{"compound": "rhombohedral Hf3 S3 Se2 Te1", "space_group": "R3", "method": "r2SCAN+D3(BJ)-ATM+SOC", "mean electron mass [electron masses]": 0.56}